Relaxed structures from a DFT study of an As dangling bond (backed by two Ga) near the interface of Al2O3 on As-terminated GaAs(001)

They can include metastable forms and reference structures, such as a clean host or a free molecule. Learned potentials proposed many of the starting structures, and made any amorphous part.

A reaction's end (Al56As56Ga48H5O78, charge -1), relaxed in r2SCAN:
243
Lattice="11.3358 0 0 0 11.3358 0 -0.0883 -0.3394 31.3893" pbc="T T T"
As 9.633 3.482 0.056
As 3.636 3.544 0.274
As 1.128 6.547 0.273
As 7.537 7.316 0.313
As 0.875 0.411 0.379
H 0.062 5.491 0.514
As 10.323 10.033 0.557
As 4.858 10.163 0.737
As 6.567 0.6 0.92
Ga 8.581 5.294 1.409
Ga 11.168 2.534 1.635
Ga 2.709 5.289 1.701
Ga 5.381 2.692 1.759
Ga 0.041 8.082 1.819
Ga 5.901 8.192 1.885
Ga 2.759 11.032 1.889
Ga 8.579 10.955 2.086
As 7.076 3.986 3.012
As 9.845 6.693 3.129
As 4.24 6.756 3.06
As 1.322 3.868 3.165
As 4.128 1.18 3.289
As 9.942 1.175 3.305
As 1.446 9.499 3.256
As 7.149 9.553 3.459
Ga 5.655 5.344 4.511
Ga 8.416 2.589 4.591
Ga 11.276 5.312 4.574
Ga 2.873 8.091 4.631
Ga 0.01 10.985 4.647
Ga 2.719 2.56 4.695
Ga 8.555 8.058 4.729
Ga 5.61 11.055 4.675
As 7.056 1.137 6.039
As 9.858 3.944 6.042
As 4.232 3.969 6.009
As 1.399 6.703 6.012
As 4.218 9.581 6.048
As 1.379 1.073 6.09
As 7.034 6.699 6.056
As 9.95 9.556 6.067
Ga 8.491 11.004 7.435
Ga 5.627 2.545 7.452
Ga 11.272 2.499 7.464
Ga 2.814 5.34 7.471
Ga 8.458 5.322 7.498
Ga 0.028 8.139 7.472
Ga 5.65 8.174 7.46
Ga 2.812 10.997 7.498
As 4.24 1.108 8.873
As 9.88 1.075 8.883
As 1.382 3.91 8.865
As 7.04 3.918 8.905
As 9.903 6.749 8.874
As 4.222 6.776 8.879
As 1.407 9.562 8.901
As 7.078 9.592 8.858
Ga 2.808 2.514 10.303
Ga 8.455 2.483 10.31
Ga 11.294 5.311 10.304
Ga 5.64 5.375 10.306
Ga 2.83 8.177 10.343
Ga 8.487 8.167 10.296
Ga 5.686 11.041 10.285
Ga 11.3 10.973 10.3
As 1.4 1.055 11.677
As 9.844 3.912 11.716
As 4.234 3.959 11.703
As 1.386 6.725 11.705
As 7.082 6.756 11.732
As 4.288 9.627 11.693
As 9.861 9.583 11.732
As 7.08 1.085 11.764
Ga 11.249 2.424 13.06
Ga 5.685 2.591 13.136
Ga 11.267 8.111 13.106
Ga 5.728 8.254 13.131
Ga 2.888 11.05 13.117
Ga 2.808 5.34 13.158
Ga 8.424 5.296 13.215
Ga 8.482 10.989 13.233
As 1.339 3.812 14.421
As 1.402 9.577 14.377
As 4.266 1.225 14.521
As 4.286 6.853 14.492
As 9.899 1.092 14.602
As 9.849 6.73 14.581
As 7.038 3.89 14.719
As 7.036 9.627 14.703
Ga 11.187 5.102 15.862
Ga 2.8 8.258 15.872
Ga 0.088 10.989 15.885
Ga 2.757 2.552 15.989
Ga 5.465 5.341 16.025
Ga 5.69 -0.069 16.055
Ga 8.556 8.236 16.11
Ga 8.502 2.404 16.21
As 1.849 6.185 16.948
As 10.521 9.173 17.159
As 3.685 10.234 17.151
As 1.818 0.639 17.381
As 3.611 4.462 17.414
As 10.161 3.637 17.485
As 7.053 6.697 17.494
As 7.007 1.153 17.682
H 4.816 1.881 18.34
H 1.366 6.452 18.355
H 4.058 1.951 18.489
Al 8.697 5.212 18.582
Al 10.078 9.799 19.384
Al 4.236 10.239 19.5
O 9.703 6.125 19.706
Al 6.39 7.385 19.716
O 5.053 8.704 20.007
O 8.468 10.124 20.048
Al 7.31 0.126 20.113
O 5.305 0.223 20.113
O 8.187 4.317 20.134
O 10.912 8.299 20.096
O 2.237 7.491 20.24
O 2.574 10.314 20.188
O 2.687 1.996 20.297
Al 1.463 0.573 20.415
O 5.457 3.255 20.411
Al 1.2 9.073 20.411
O 0.064 10.645 20.404
Al 4.436 1.775 20.47
O 5.133 6.239 20.455
O 8.286 1.585 20.563
O 0.239 1.962 20.609
O 0.335 4.64 20.621
Al 7.225 3.029 20.739
Al 3.942 7.526 20.708
O 2.82 4.698 20.813
Al 1.521 5.924 20.784
O 7.727 7.758 20.798
Al 1.511 3.273 20.936
Al 9.865 4.753 20.918
Al 9.575 7.416 20.954
Al 4.576 4.681 21.119
Al 9.975 1.655 21.291
Al 7.862 9.251 21.846
O 9.701 3.271 22.073
O 7.223 10.915 22.06
O 9.715 6.041 22.184
O 9.575 8.902 22.196
O 1.084 9.078 22.194
O 1.756 0.608 22.289
O 4.399 1.686 22.287
O 3.769 7.703 22.446
Al 10.923 10.107 22.383
O 10.154 0.398 22.507
O 6.996 2.904 22.544
O 1.309 6.379 22.511
O 4.827 4.517 22.842
O 1.467 3.444 22.887
Al 3.406 0.398 22.989
Al 2.076 7.915 23.022
O 4.098 10.224 23.015
O 6.677 8.53 23.173
Al 4.937 8.803 23.27
Al 5.428 2.615 23.389
Al 8.539 3.064 23.384
Al 1.343 1.796 23.561
Al 7.501 0.224 23.69
Al 1.301 5.059 23.689
Al 9.524 5.923 23.903
O 8.621 1.551 24.203
O 11.176 10.309 24.201
O 6.002 0.92 24.333
O 8.478 4.498 24.364
Al 10.029 0.409 24.506
O 2.756 1.147 24.483
O 8.743 7.38 24.47
O -0.035 1.788 24.605
Al 4.6 5.048 24.572
O 11.093 5.361 24.648
O 2.755 5.598 24.578
O 8.633 10.426 24.554
O 2.052 8.457 24.69
Al 6.741 7.664 24.816
O 4.978 3.314 24.929
O 4.925 8.226 24.943
O 6.281 5.929 25.018
Al 9.116 8.9 25.316
Al 0.774 9.509 25.397
Al 7.493 4.882 25.828
Al 3.489 8.998 25.8
Al 5.62 0.361 25.972
O 4.254 10.589 25.969
Al 2.86 0.544 26.164
O 7.573 8.526 26.262
O 10.722 8.741 26.295
Al -0.02 1.978 26.375
Al 2.731 6.031 26.361
O 1.905 10.352 26.383
O 10.293 0.52 26.51
O 4.142 5.026 26.473
Al 10.823 5.111 26.471
O 8.991 5.604 26.606
Al 4.736 3.377 26.704
O 4.465 1.516 26.824
O 1.705 1.864 26.817
O 6.986 0.069 26.929
O 10.627 3.46 26.97
O 6.555 3.83 26.962
O 1.137 5.611 26.958
O 3.172 7.677 26.968
Al 7.715 8.401 27.985
Al 11.114 8.683 28.105
Al 10.329 0.318 28.276
O 3.765 3.149 28.418
Al 8.835 5.649 28.383
O 7.425 6.735 28.491
Al 6.941 0.137 28.642
Al 1.722 2.356 28.561
O 9.407 8.6 28.627
Al 4.446 1.395 28.73
O 11.206 1.768 28.747
Al 6.813 3.568 28.732
O 10.551 5.51 28.674
O 1.041 7.619 28.68
O 0.195 10.34 28.664
Al 2.963 7.706 28.758
O 8.484 4.016 28.881
Al 1.049 5.737 28.891
O 5.141 -0.239 28.996
O 6.237 1.928 28.992
O 8.801 0.012 29.118
O 2.664 0.89 29.068
Al 10.549 3.535 29.071
O 1.071 3.896 29.144
O 2.912 5.896 29.074
O 7.105 9.531 29.222
O 4.844 7.788 29.294
O 5.666 4.86 29.395
O 2.945 9.428 29.375
Al 3.907 4.487 29.624
Al 1.752 10.745 29.552
Al 6.11 6.569 29.741
Al 4.762 9.546 29.735
Al 8.796 9.726 29.961
H 6.858 0.423 30.853

A reaction's end (Al56As56Ga48H5O78, charge -1), relaxed in r2SCAN:
243
Lattice="11.3358 0 0 0 11.3358 0 -0.0883 -0.3394 31.3893" pbc="T T T"
As 9.579 3.437 0.194
As 3.637 3.554 0.272
As 1.158 6.568 0.314
As 7.512 7.291 0.343
As 0.863 0.399 0.399
H 0.087 5.51 0.518
As 10.306 10.022 0.556
As 4.844 10.142 0.736
As 6.55 0.584 0.936
Ga 8.538 5.294 1.482
Ga 11.17 2.495 1.718
Ga 2.708 5.272 1.732
Ga 5.362 2.677 1.772
Ga 0.029 8.064 1.853
Ga 5.875 8.166 1.902
Ga 2.748 11.004 1.905
Ga 8.562 10.928 2.099
As 7.053 3.948 3.059
As 4.23 6.726 3.103
As 1.327 3.843 3.205
As 9.832 6.676 3.17
As 4.117 1.15 3.306
As 1.431 9.478 3.288
As 9.923 1.126 3.352
As 7.13 9.523 3.476
Ga 8.398 2.546 4.632
Ga 5.637 5.304 4.554
Ga 11.26 5.278 4.61
Ga 2.711 2.514 4.729
Ga 2.85 8.054 4.665
Ga -0.006 10.943 4.691
Ga 5.594 11.018 4.699
Ga 8.529 8.03 4.762
As 4.224 3.913 6.05
As 1.371 1.026 6.126
As 7.04 1.087 6.078
As 9.847 3.899 6.077
As 1.381 6.662 6.055
As 7.022 6.655 6.092
As 4.205 9.537 6.08
As 9.927 9.516 6.106
Ga 11.263 2.449 7.497
Ga 5.616 2.485 7.501
Ga 2.8 5.279 7.5
Ga 8.444 5.274 7.534
Ga -0.003 8.096 7.513
Ga 5.629 8.119 7.493
Ga 2.797 10.941 7.537
Ga 8.469 10.955 7.482
As 4.228 1.038 8.921
As 9.874 1.023 8.919
As 1.378 3.845 8.902
As 7.037 3.858 8.946
As 4.208 6.705 8.909
As 9.882 6.699 8.918
As 1.387 9.509 8.942
As 7.056 9.528 8.899
Ga 5.622 5.298 10.344
Ga 11.298 5.263 10.324
Ga 8.45 8.101 10.35
Ga 5.656 10.949 10.338
Ga 2.796 2.438 10.352
Ga 8.468 2.435 10.354
Ga 2.794 8.085 10.364
Ga 11.288 10.925 10.35
As 1.382 1.003 11.749
As 9.869 3.884 11.747
As 4.234 9.508 11.727
As 7.082 1.01 11.768
As 4.208 3.894 11.752
As 1.379 6.64 11.764
As 7.035 6.682 11.788
As 9.858 9.504 11.763
Ga 5.683 2.499 13.125
Ga 11.293 2.455 13.133
Ga 8.453 5.264 13.238
Ga 11.245 8.025 13.153
Ga 5.603 8.103 13.203
Ga 2.824 10.903 13.155
Ga 8.48 10.922 13.238
Ga 2.789 5.254 13.252
As 4.275 1.062 14.457
As 1.392 9.398 14.489
As 9.96 1.027 14.56
As 1.386 3.773 14.612
As 7.025 9.472 14.629
As 7.079 3.808 14.663
As 9.887 6.642 14.668
As 4.206 6.701 14.682
Ga 0.113 10.893 15.898
Ga 5.644 11.032 15.938
Ga 2.871 2.348 15.988
Ga 8.548 2.352 16.098
Ga 11.252 5.097 16.07
Ga 5.547 5.157 16.055
Ga 2.637 8.009 16.105
Ga 8.534 8.152 16.106
As 9.573 10.071 17.122
As 3.674 10.105 17.161
As 1.84 0.537 17.385
As 7.079 0.911 17.544
As 10.075 3.55 17.531
As 4.184 3.757 17.499
As 7.029 6.667 17.485
H 3.087 4.799 17.623
As 1.243 6.532 17.586
H 0.163 7.583 17.708
H 6.021 2 17.775
Al 8.678 5.215 18.575
Al 10.065 9.861 19.391
Al 4.267 10.299 19.485
O 9.735 6.148 19.637
Al 6.414 7.425 19.694
O 10.926 8.365 19.984
O 5.126 8.788 20.027
O 5.32 0.339 20.06
O 8.454 10.176 20.122
Al 7.285 0.159 20.233
O 2.726 2.035 20.23
O 8.181 4.386 20.161
O 2.317 7.637 20.197
O 2.615 10.391 20.182
Al 1.498 0.614 20.375
O 5.501 3.295 20.449
Al 1.533 5.983 20.406
O 5.144 6.296 20.421
Al 1.24 9.137 20.371
O 0.089 10.687 20.367
Al 4.449 1.851 20.513
O 8.249 1.644 20.556
O 0.266 1.989 20.593
O 0.345 4.648 20.554
O 2.844 4.734 20.649
Al 3.989 7.61 20.703
Al 7.252 3.114 20.828
O 7.76 7.785 20.759
Al 1.539 3.327 20.869
Al 9.901 4.784 20.874
Al 9.603 7.448 20.878
Al 4.572 4.743 21.087
Al 9.988 1.691 21.261
Al 7.886 9.273 21.834
O 9.706 3.3 22.052
O 9.722 6.085 22.112
O 9.61 8.911 22.146
O 1.094 9.111 22.147
O 7.197 10.946 22.087
O 1.801 0.638 22.245
O 4.414 1.731 22.302
O 1.367 6.397 22.297
Al 10.94 10.128 22.341
O 3.808 7.74 22.437
O 10.133 0.402 22.451
O 7.019 2.975 22.608
O 1.519 3.48 22.805
O 4.804 4.577 22.817
Al 2.082 7.905 22.931
Al 3.43 0.418 22.978
O 4.17 10.272 22.98
O 6.703 8.547 23.16
Al 4.963 8.832 23.263
Al 5.442 2.65 23.413
Al 8.59 3.105 23.412
Al 1.39 1.841 23.489
Al 1.334 5.131 23.515
Al 7.505 0.259 23.713
Al 9.538 5.993 23.822
O 8.649 1.573 24.194
O 11.177 10.314 24.153
O 6.014 0.977 24.343
O 8.536 4.56 24.367
Al 10.049 0.414 24.451
O 2.769 1.18 24.459
O -0.004 1.765 24.493
O 11.137 5.462 24.504
O 2.728 5.655 24.517
O 8.76 7.418 24.451
O 8.64 10.445 24.538
Al 4.589 5.099 24.55
O 2.06 8.465 24.614
Al 6.753 7.695 24.812
O 4.97 3.369 24.924
O 4.941 8.261 24.937
O 6.306 5.961 25.016
Al 9.127 8.927 25.316
Al 0.785 9.507 25.335
Al 7.54 4.941 25.836
Al 3.476 9.028 25.766
O 4.256 10.619 25.943
Al 5.611 0.4 25.972
Al 2.858 0.562 26.138
Al -0.001 2.006 26.245
Al 10.849 5.113 26.277
Al 2.677 6.073 26.305
O 7.592 8.54 26.264
O 10.738 8.778 26.27
O 1.919 10.349 26.323
O 4.099 5.075 26.433
O 10.321 0.558 26.466
O 9.065 5.65 26.633
Al 4.731 3.436 26.7
O 10.655 3.489 26.691
O 4.454 1.551 26.808
O 1.682 1.85 26.807
O 6.982 0.094 26.915
O 1.075 5.667 26.942
O 3.135 7.708 26.934
O 6.567 3.892 26.954
Al 7.741 8.409 27.99
Al 11.13 8.749 28.078
Al 10.323 0.408 28.238
O 3.793 3.197 28.393
Al 8.888 5.632 28.411
Al 1.641 2.369 28.542
O 7.472 6.742 28.511
Al 6.934 0.171 28.628
O 9.43 8.656 28.608
O 0.198 10.418 28.638
Al 4.432 1.437 28.716
Al 6.813 3.597 28.726
O 1.023 7.653 28.673
Al 2.951 7.73 28.73
O 11.139 1.877 28.774
O 8.489 4.009 28.917
O 10.544 5.475 28.916
Al 1.025 5.762 28.876
O 5.13 -0.208 28.99
O 6.233 1.955 28.976
O 8.803 0.071 29.088
O 2.638 0.939 29.067
O 2.891 5.927 29.058
O 1.094 3.92 29.19
O 7.127 9.562 29.213
O 4.852 7.814 29.264
Al 10.558 3.596 29.385
O 5.658 4.89 29.385
O 2.937 9.456 29.354
Al 3.894 4.518 29.612
Al 1.749 10.78 29.554
Al 6.119 6.59 29.732
Al 4.752 9.57 29.721
Al 8.823 9.793 29.925
H 6.849 0.403 30.869

A reaction's end (Al56As56Ga48H5O78, charge -1), relaxed in HSE06:
243
Lattice="11.3358 0 0 0 11.3358 0 -0.0883 -0.3394 31.3893" pbc="T T T"
As 9.578 3.444 0.175
As 3.627 3.55 0.261
As 1.138 6.546 0.293
As 7.531 7.324 0.331
As 0.855 0.398 0.394
H 0.067 5.493 0.524
As 10.315 10.036 0.55
As 4.849 10.15 0.734
As 6.544 0.581 0.931
Ga 8.544 5.31 1.461
Ga 11.173 2.51 1.705
Ga 2.71 5.279 1.716
Ga 5.365 2.688 1.758
Ga 0.03 8.067 1.83
Ga 5.88 8.168 1.893
Ga 2.748 11.009 1.897
Ga 8.562 10.934 2.091
As 7.057 3.959 3.041
As 4.23 6.731 3.09
As 1.331 3.85 3.194
As 9.834 6.684 3.157
As 9.927 1.135 3.339
As 4.121 1.157 3.292
As 1.429 9.48 3.273
As 7.13 9.53 3.468
Ga 5.638 5.308 4.543
Ga 8.398 2.554 4.62
Ga 11.261 5.285 4.6
Ga 2.713 2.517 4.721
Ga 2.851 8.059 4.656
Ga -0.006 10.948 4.679
Ga 5.593 11.025 4.69
Ga 8.53 8.036 4.754
As 4.226 3.918 6.042
As 1.381 6.668 6.048
As 1.372 1.03 6.119
As 7.041 1.094 6.07
As 9.848 3.905 6.069
As 7.022 6.659 6.085
As 4.206 9.543 6.072
As 9.928 9.522 6.1
Ga 5.617 2.489 7.497
Ga 11.262 2.454 7.492
Ga 2.8 5.284 7.496
Ga 8.445 5.279 7.531
Ga -0.002 8.102 7.509
Ga 5.629 8.124 7.489
Ga 2.798 10.945 7.533
Ga 8.469 10.962 7.477
As 4.229 1.043 8.92
As 9.875 1.028 8.918
As 1.379 3.849 8.9
As 7.038 3.863 8.945
As 4.209 6.71 8.908
As 9.882 6.704 8.917
As 1.388 9.514 8.941
As 7.057 9.533 8.897
Ga 5.622 5.302 10.345
Ga 11.299 5.268 10.325
Ga 5.656 10.953 10.34
Ga 2.796 2.442 10.354
Ga 8.468 2.439 10.356
Ga 2.793 8.089 10.366
Ga 8.45 8.106 10.351
Ga 11.287 10.93 10.352
As 4.234 9.512 11.733
As 1.382 1.006 11.754
As 7.083 1.011 11.773
As 4.209 3.897 11.756
As 9.868 3.889 11.752
As 1.38 6.643 11.769
As 7.036 6.686 11.793
As 9.858 9.509 11.768
Ga 5.684 2.502 13.131
Ga 11.292 2.459 13.139
Ga 8.452 5.268 13.247
Ga 11.244 8.029 13.159
Ga 5.603 8.107 13.21
Ga 2.822 10.906 13.164
Ga 8.48 10.925 13.248
Ga 2.791 5.257 13.26
As 4.275 1.063 14.467
As 1.393 9.399 14.501
As 9.96 1.029 14.571
As 1.387 3.775 14.62
As 7.026 9.473 14.64
As 7.081 3.807 14.674
As 9.887 6.647 14.679
As 4.208 6.704 14.692
Ga 0.111 10.892 15.912
Ga 5.645 11.034 15.948
Ga 2.871 2.349 15.998
Ga 8.549 2.353 16.114
Ga 11.254 5.101 16.079
Ga 5.547 5.155 16.065
Ga 2.638 8.008 16.116
Ga 8.535 8.155 16.121
As 9.548 10.098 17.131
As 3.66 10.117 17.162
As 1.846 0.532 17.395
As 10.083 3.55 17.544
As 4.179 3.759 17.512
As 7.033 6.661 17.495
As 7.073 0.916 17.56
H 3.084 4.803 17.636
As 1.246 6.534 17.598
H 0.168 7.589 17.719
H 6.012 2.004 17.788
Al 8.682 5.211 18.584
Al 10.057 9.859 19.399
Al 4.258 10.295 19.486
O 9.733 6.145 19.65
Al 6.406 7.42 19.702
O 10.916 8.366 19.985
O 5.113 8.778 20.02
O 5.312 0.333 20.064
O 8.447 10.173 20.127
Al 7.284 0.157 20.234
O 2.724 2.03 20.238
O 8.185 4.379 20.166
O 2.309 7.627 20.212
O 2.606 10.38 20.183
Al 1.499 0.607 20.383
Al 1.536 5.973 20.426
O 5.136 6.292 20.431
Al 1.23 9.131 20.379
O 0.085 10.681 20.377
Al 4.447 1.847 20.517
O 5.503 3.289 20.458
O 8.251 1.639 20.562
O 0.266 1.981 20.602
O 0.347 4.643 20.564
O 2.843 4.725 20.663
Al 3.982 7.607 20.708
Al 7.256 3.109 20.832
O 7.752 7.785 20.765
Al 1.537 3.319 20.881
Al 9.9 4.782 20.88
Al 9.595 7.446 20.885
Al 4.571 4.735 21.095
Al 9.988 1.687 21.268
Al 7.883 9.273 21.833
O 9.703 3.296 22.053
O 9.72 6.082 22.12
O 9.603 8.907 22.144
O 7.198 10.944 22.088
O 1.806 0.635 22.25
O 1.085 9.101 22.151
O 4.415 1.729 22.305
O 1.37 6.39 22.308
Al 10.933 10.121 22.338
O 3.808 7.746 22.44
O 10.136 0.398 22.454
O 7.021 2.971 22.608
O 1.513 3.474 22.814
O 4.806 4.564 22.823
Al 2.083 7.902 22.93
Al 3.434 0.42 22.983
O 4.163 10.271 22.99
O 6.7 8.551 23.163
Al 4.961 8.835 23.268
Al 5.443 2.654 23.409
Al 8.588 3.102 23.41
Al 1.388 1.834 23.49
Al 1.333 5.124 23.522
Al 7.507 0.259 23.71
Al 9.538 5.986 23.829
O 8.652 1.57 24.188
O 11.167 10.301 24.151
O 6.018 0.973 24.341
Al 10.048 0.408 24.443
O 8.531 4.555 24.366
O 2.768 1.182 24.459
O -0.001 1.753 24.497
O 11.135 5.45 24.51
O 2.729 5.646 24.517
O 8.765 7.415 24.452
O 8.64 10.447 24.536
Al 4.59 5.091 24.554
O 2.058 8.459 24.611
Al 6.754 7.698 24.811
O 4.986 3.367 24.926
O 4.944 8.268 24.94
O 6.306 5.965 25.013
Al 9.133 8.927 25.307
Al 0.784 9.501 25.328
Al 7.536 4.943 25.83
Al 3.472 9.031 25.76
O 4.252 10.621 25.941
Al 5.606 0.401 25.967
Al 2.859 0.557 26.133
Al -0.001 1.994 26.246
Al 10.852 5.102 26.285
Al 2.681 6.071 26.301
O 7.602 8.539 26.259
O 10.741 8.778 26.267
O 1.924 10.34 26.308
O 4.099 5.07 26.422
O 10.32 0.555 26.47
O 9.065 5.635 26.625
Al 4.74 3.436 26.699
O 10.671 3.479 26.701
O 4.451 1.55 26.802
O 1.679 1.832 26.81
O 6.972 0.092 26.911
O 1.081 5.665 26.936
O 3.137 7.707 26.927
O 6.567 3.901 26.955
Al 7.753 8.41 27.983
Al 11.135 8.749 28.073
Al 10.323 0.401 28.237
O 3.827 3.201 28.386
Al 8.885 5.622 28.4
Al 1.625 2.35 28.541
O 7.482 6.744 28.504
Al 6.933 0.167 28.62
O 9.437 8.657 28.605
O 0.202 10.415 28.635
Al 4.439 1.44 28.706
Al 6.806 3.601 28.724
O 1.025 7.651 28.666
Al 2.951 7.729 28.721
O 11.14 1.868 28.777
O 8.478 4.013 28.918
O 10.548 5.463 28.888
Al 1.03 5.757 28.864
O 5.132 -0.206 28.992
O 6.239 1.952 28.968
O 8.803 0.067 29.082
O 2.643 0.942 29.068
O 2.894 5.928 29.051
O 1.1 3.911 29.176
O 7.134 9.561 29.2
O 4.851 7.819 29.264
Al 10.57 3.597 29.368
O 5.664 4.901 29.394
O 2.935 9.454 29.352
Al 3.901 4.52 29.605
Al 1.752 10.781 29.551
Al 6.127 6.601 29.727
Al 4.746 9.572 29.718
Al 8.823 9.791 29.918
H 6.843 0.402 30.865

A reaction's end (Al56As56Ga48H5O78, charge -1), relaxed in HSE06:
243
Lattice="11.3358 0 0 0 11.3358 0 -0.0883 -0.3394 31.3893" pbc="T T T"
As 9.631 3.484 0.029
As 3.627 3.538 0.263
As 1.11 6.525 0.254
As 7.55 7.342 0.301
As 0.866 0.408 0.373
H 0.047 5.471 0.518
As 10.332 10.045 0.551
As 4.862 10.169 0.737
As 6.56 0.595 0.915
Ga 8.588 5.304 1.383
Ga 11.169 2.548 1.618
Ga 5.383 2.698 1.746
Ga 2.712 5.294 1.685
Ga 0.042 8.082 1.795
Ga 5.903 8.192 1.876
Ga 2.757 11.035 1.881
Ga 8.58 10.958 2.078
As 7.081 3.993 2.992
As 4.24 6.759 3.048
As 9.845 6.697 3.113
As 1.325 3.873 3.152
As 1.443 9.499 3.242
As 4.13 1.184 3.275
As 9.946 1.183 3.289
As 7.148 9.557 3.451
Ga 5.658 5.346 4.498
Ga 8.417 2.595 4.577
Ga 11.276 5.317 4.563
Ga 2.874 8.095 4.622
Ga 0.01 10.989 4.633
Ga 2.719 2.562 4.686
Ga 8.557 8.061 4.72
Ga 5.609 11.061 4.665
As 7.057 1.143 6.03
As 9.858 3.949 6.033
As 4.233 3.973 6
As 1.398 6.707 6.004
As 7.034 6.701 6.048
As 4.218 9.586 6.041
As 1.378 1.075 6.082
As 9.95 9.562 6.058
Ga 5.628 2.55 7.447
Ga 8.491 11.01 7.428
Ga 11.272 2.504 7.458
Ga 2.815 5.345 7.465
Ga 8.459 5.327 7.493
Ga 0.029 8.145 7.466
Ga 5.651 8.179 7.454
Ga 2.812 11.001 7.494
As 4.24 1.113 8.87
As 9.88 1.081 8.881
As 1.382 3.915 8.862
As 7.041 3.923 8.904
As 4.222 6.782 8.877
As 9.904 6.755 8.871
As 1.407 9.568 8.9
As 7.078 9.598 8.855
Ga 2.808 2.52 10.303
Ga 8.456 2.488 10.312
Ga 11.295 5.317 10.304
Ga 5.64 5.381 10.307
Ga 2.831 8.182 10.345
Ga 8.488 8.173 10.296
Ga 5.686 11.046 10.285
Ga 11.3 10.979 10.301
As 1.4 1.062 11.681
As 9.844 3.919 11.719
As 4.234 3.964 11.707
As 1.387 6.731 11.71
As 7.084 6.762 11.735
As 4.289 9.633 11.697
As 9.859 9.59 11.735
As 7.08 1.089 11.768
Ga 11.249 2.432 13.066
Ga 5.686 2.596 13.141
Ga 11.265 8.118 13.11
Ga 5.732 8.262 13.136
Ga 2.888 11.057 13.123
Ga 2.811 5.348 13.166
Ga 8.425 5.302 13.222
Ga 8.48 10.995 13.242
As 1.338 3.822 14.43
As 1.398 9.587 14.382
As 4.264 1.231 14.531
As 4.289 6.863 14.497
As 9.895 1.103 14.613
As 9.846 6.741 14.589
As 7.04 3.895 14.729
As 7.035 9.636 14.718
Ga 11.183 5.113 15.87
Ga 2.793 8.262 15.872
Ga 0.083 10.997 15.895
Ga 2.756 2.558 15.996
Ga 5.469 5.349 16.028
Ga 5.687 -0.059 16.071
Ga 8.556 8.244 16.126
Ga 8.502 2.413 16.229
As 1.859 6.186 16.942
As 10.538 9.167 17.167
As 3.668 10.247 17.151
As 1.825 0.638 17.39
As 3.608 4.475 17.411
As 10.173 3.64 17.497
As 7.059 6.692 17.504
As 7 1.166 17.707
H 1.401 6.482 18.348
H 4.795 1.89 18.361
H 4.034 1.969 18.494
Al 8.703 5.207 18.593
Al 10.076 9.793 19.392
Al 4.223 10.236 19.5
O 9.7 6.12 19.722
Al 6.381 7.381 19.724
O 5.037 8.694 19.996
O 8.466 10.119 20.049
Al 7.316 0.125 20.111
O 5.293 0.216 20.114
O 8.192 4.308 20.139
O 10.902 8.297 20.103
O 2.563 10.3 20.19
O 2.685 1.988 20.308
O 2.226 7.476 20.257
Al 1.463 0.565 20.428
O 5.456 3.25 20.418
Al 1.19 9.065 20.421
O 0.06 10.638 20.417
Al 4.435 1.769 20.476
O 5.124 6.236 20.465
O 8.295 1.579 20.57
O 0.241 1.954 20.62
O 0.338 4.634 20.636
Al 7.228 3.019 20.734
Al 3.933 7.522 20.712
O 2.82 4.685 20.828
Al 1.525 5.91 20.81
O 7.718 7.758 20.802
Al 9.865 4.75 20.928
Al 1.51 3.263 20.952
Al 9.566 7.413 20.965
Al 4.575 4.673 21.127
Al 9.978 1.652 21.302
Al 7.859 9.251 21.845
O 9.701 3.267 22.076
O 7.226 10.913 22.058
O 9.713 6.037 22.196
O 9.567 8.899 22.197
O 1.075 9.068 22.201
O 1.761 0.605 22.297
O 4.401 1.683 22.291
O 3.769 7.709 22.448
Al 10.916 10.1 22.383
O 10.159 0.393 22.514
O 6.997 2.897 22.539
O 1.313 6.372 22.529
O 4.83 4.506 22.847
O 1.461 3.439 22.901
Al 3.411 0.399 22.995
Al 2.077 7.912 23.023
O 4.092 10.222 23.027
O 6.674 8.534 23.177
Al 4.935 8.806 23.277
Al 5.432 2.618 23.384
Al 8.536 3.061 23.38
Al 1.343 1.789 23.566
Al 7.507 0.225 23.685
Al 1.299 5.052 23.704
Al 9.522 5.915 23.915
O 8.626 1.549 24.197
O 11.166 10.294 24.201
O 6.009 0.915 24.33
O 8.469 4.492 24.36
Al 10.031 0.404 24.504
O 2.757 1.148 24.484
O 8.745 7.377 24.472
O -0.03 1.774 24.614
Al 4.602 5.04 24.575
O 2.759 5.587 24.581
O 8.634 10.428 24.553
O 11.09 5.351 24.661
O 2.053 8.453 24.689
Al 6.744 7.667 24.816
O 4.996 3.311 24.929
O 4.93 8.234 24.948
O 6.279 5.933 25.015
Al 9.121 8.901 25.307
Al 0.775 9.503 25.392
Al 7.486 4.88 25.82
Al 3.486 9.003 25.796
Al 5.619 0.363 25.967
O 4.253 10.593 25.97
Al 2.863 0.539 26.16
O 7.584 8.526 26.258
O 10.726 8.74 26.293
Al -0.015 1.965 26.383
Al 2.738 6.029 26.359
O 1.913 10.343 26.37
O 10.296 0.515 26.514
O 4.145 5.018 26.466
Al 10.826 5.104 26.489
O 8.985 5.588 26.596
Al 4.745 3.374 26.701
O 4.467 1.516 26.82
O 1.709 1.851 26.818
O 6.98 0.07 26.925
O 10.636 3.449 26.979
O 6.554 3.834 26.962
O 1.146 5.606 26.953
O 3.176 7.675 26.961
Al 7.729 8.402 27.979
Al 11.119 8.682 28.1
Al 10.334 0.313 28.276
O 3.774 3.148 28.411
Al 8.831 5.639 28.368
O 7.435 6.738 28.484
Al 6.943 0.132 28.634
Al 1.731 2.35 28.556
O 10.555 5.505 28.631
O 9.416 8.602 28.624
Al 4.454 1.394 28.721
O 11.218 1.76 28.744
Al 6.807 3.572 28.729
O 1.045 7.617 28.672
Al 2.965 7.706 28.749
O 0.201 10.336 28.662
O 8.473 4.021 28.883
Al 1.056 5.735 28.877
O 5.147 -0.24 28.998
O 6.238 1.929 28.986
Al 10.566 3.528 29.049
O 8.805 0.012 29.112
O 2.673 0.89 29.068
O 1.08 3.892 29.13
O 2.916 5.899 29.068
O 7.117 9.533 29.209
O 4.844 7.793 29.292
O 5.667 4.868 29.398
O 2.944 9.426 29.373
Al 1.755 10.747 29.547
Al 3.909 4.488 29.615
Al 6.116 6.578 29.732
Al 4.756 9.548 29.734
Al 8.8 9.726 29.952
H 6.849 0.423 30.849
